Computed values

GaScPN (space group I-4m2)
functional: WC
remark: doubtful: it includes the strain energy of another functional's geometry
mixing energy relative to GaScN2 and GaScP2 in the P4/mmm structure: 202.8 meV/atom